Crystal	System	Method	Remark	Result
α-phase Ga2O3 (space group R-3c) with 3.12% of the Ga atoms replaced by Ge (1.3×10²¹ cm⁻³)	periodically repeated neutral dopants, lattice constants fixed at the undoped r2SCAN values, no SOC	LAK on r²SCAN geometries	the same calculation in HSE06 missed its lab check	Fermi energy measured from the top of the valence band 4.984 eV; electron conductivity effective mass 0.439 mₑ; bare plasma frequency ω_p 2.02 eV
Al-doped CdTe (F-43m, 9.0×10²⁰ cm⁻³, 6.25% of Cd sites substituted)	regular array of uncharged dopant atoms, r2SCAN+rVV10-optimized cell of the undoped host, spin-orbit effects omitted	TASK on r²SCAN geometries	the same calculation in HSE06 missed its lab check; the sampled k-points may miss some valleys	Fermi energy measured from the top of the valence band 2.949 eV; absorption-edge blueshift 1.089 eV; electron conductivity effective mass 0.428 mₑ; bare plasma frequency ω_p 1.71 eV
cubic In2O3 (Ia-3) doped with 1.9×10²¹ cm⁻³ I (4.17% of the O sites)	periodically repeated neutral dopants, lattice constants fixed at the undoped r2SCAN values, no SOC	r²SCAN	the same calculation in HSE06 missed its lab check	Fermi energy measured from the top of the valence band 3.439 eV; absorption-edge blueshift 1.816 eV; electron conductivity effective mass 0.476 mₑ; bare plasma frequency ω_p 2.35 eV
Zn2SnO4 (P4122) with Ti on 6.25% of the Zn sites (1.5×10²¹ cm⁻³)	periodic array of neutral dopants, site beside 6 O, at the undoped r2SCAN lattice, site symmetry 2, no spin-orbit coupling	TASK on r²SCAN geometries	the same calculation in HSE06 missed its lab check; the Fermi level is uncertain	Fermi energy measured from the top of the valence band 4.191 eV; absorption-edge blueshift 1.296 eV